We ran optB88-vdW on Cd3PbSe4 in R3m and found that its computed Eg^dir is 0.946 eV.

When ordered AlAs0.75Sb0.25 in Pmm2, #25 is calculated with rSCAN, the computed Eg^dir is 1.202 eV.

We ran LC-ωPBE on hafnium zirconium platinum sulfide (HfZr2PtS8) in C2/m, #12 and found that its computed Eg^dir is 5.829 eV.

We ran HISS on In2Al2NP3 in Pmm2, #25 (+3% uniaxial strain along [010]) and found that its computed Eg^dir is 1.230 eV, its strain-induced change in total energy is 7.833 meV per atom and its axial stress under uniaxial loading (tensile positive) is 4.212 GPa.

When NBrCl in P-1, #2 (+2.4% biaxial strain in the (100) plane, other dimensions held) is calculated with DFT (LDA), the computed Eg^dir is 1.797 eV.

When unstrained CaSe (NaCl type, Fm-3m) is measured, the smallest direct gap is 4.9 eV (single crystal, 2 K, direct gap at X point). We ran DFT-HSE06 on NaCl-type calcium selenide (+0.5% uniaxial strain along [111]) and found that its computed Eg^dir is 4.050 eV.

We ran DFT (LDA) on ordered Cd0.75Zn0.25Se0.75Te0.25 in P3m1, #156 and found that its computed Eg^dir is 0.442 eV.

When ordered In0.25Ga0.25Al0.5N in R-3m, #166 is calculated with DD-RSH-CAM, the computed Eg^dir is 4.214 eV.